Calculated properties

baddeleyite (zirconia), N_O–F_O center, charge +1, spin 1/2, on the O site with 3 Zr at a mean 2.09 Å and the O site with 3 Zr at a mean 2.09 Å, about C1 symmetry, nucleus: Zr with 5 O at 2.05 to 2.22 Å, 1 N at 2.13 Å and 1 F at 2.35 Å, 2.13 Å from the atom with the most spin; r2SCAN on HSE06 geometries (remark: this charge is never the stable one; the sign means little, as η is near 1); quadrupolar coupling constant of ⁹¹Zr -40.0 MHz